Simulation summary

At the WC level, MoS2 (space group Pa-3) (at 2 GPa) shows a magnetic moment per atom of 0.6 Bohr magnetons per atom.
According to PET-MAD-S 1.6 (machine-learned potential), C11H24Cl6In2Te2 (space group P-1) (remark: doubtful: it includes the strain energy of another functional's geometry) has an E_f of -0.3 eV atom⁻¹.
According to r²SCAN, LiCu3ZrTe4 (space group P-43m) has a CBM effective mass of 0.95 m0.
At the r²SCAN level, Sr2Au2InGa5 (space group C2) shows a volume per atom of 22 Å3/atom.
According to r²SCAN, Mo2NiAs (space group P21/m) (on the lattice of Ta2NiAs) has a D(E) averaged from about 0.2 eV below to about 0.2 eV above E_F of 0.669 states/eV per atom.
According to HSE12s, SmB5C (space group P4mm) has a computed band-gap energy of 0.0 eV.
According to MACE-MPA-0 (machine-learned potential), IrCo2AgAl4 (space group R-3m) has a volume per atom of 13 Å3/atom.
According to HSE, In7Te (space group Fm-3m) (ε_[110] = -0.75%, uniaxial) (remark: doubtful: the k-mesh, or the interpolation on it, may be too coarse) has a D(E) averaged from about 0.2 eV below to about 0.2 eV above E_F of 0.395 states/eV per atom, an energy difference ΔE with respect to the unstrained lattice of -0.294 meV per atom and a uniaxial tensile stress (negative in compression) of 0.132 GPa.
At the N12 level, Ag2ZnSiS4 (space group Pc) shows a CBM effective mass of 0.23 m0.
According to GGA-PBEsol, ZnInAsSe (space group R3m) has a volume per atom of 26 Å3/atom.
At the WC level, MoCr2Ge (space group Ama2) shows a D(E) averaged from about 0.2 eV below to about 0.2 eV above E_F of 0.716 states/eV per atom.
According to GGA-PBEsol, Ni4CoAl5 (space group P4/mmm) has an E_f of -0.7 eV atom⁻¹.
According to HISS, Sr2Pd2Ag (space group C2/c) has a volume per atom of 25 Å3/atom.
According to GGA-PBEsol, MgCdZn2O4 (space group Pmm2) has a CBM effective mass of 0.16 m0.
According to r2SCAN+D3(BJ), CClF3 (space group Cmc21) (remark: doubtful: two programs disagree under rev-vdW-DF2) has a volume per atom of 15 Å3/atom.
At the MACE-MPA-0 (machine-learned potential) level, Ca2Co2O5 (space group P4/mmm) (remark: not the ground state; without LO-TO splitting) shows a highest phonon wavenumber at q = 0 (without LO–TO splitting) of 478 cm-1.
According to revTPSS, CuAl2PSe2 (space group I-4m2) (keeping the CuAl2PTe2 lattice) has a computed band-gap energy of 0.6 eV.
At the r²SCAN level, Cu2STe (space group R3m) (under 3 GPa) shows a volume per atom of 20 Å3/atom.
According to mBEEF, Ti2MnRh2AuGa2 (space group P-4m2) has an E_f of -0.7 eV atom⁻¹.
According to PET-MAD-S 1.6 (machine-learned potential), Fr2NaLiTe2 (space group P-4m2) has a lowest ω_opt(Γ) (< 0 if imaginary) of 31.10 cm-1.
At the DFT-LDA level, ScSiS3 (space group P-31m) shows an E_f of -1.3 eV atom⁻¹.
According to PET-OMat-S (machine-learned potential), CeSc2In3 (space group P4/mmm) (remark: without LO-TO splitting) has a highest phonon wavenumber at q = 0 (without LO–TO splitting) of 192 cm-1.
At the HSE level, CoFe5 (space group Amm2) (keeping the CoNi5 lattice) shows a computed band-gap energy of 0.0 eV.
At the DFT-LDA level, W3ZrS7Te (space group P3m1) (under 2 GPa) (remark: doubtful: the average over energy may be far from the value at the Fermi level itself, and can even change the other way) shows a D(E) averaged from about 0.4 eV below to about 0.4 eV above E_F of 0.159 states/eV per atom.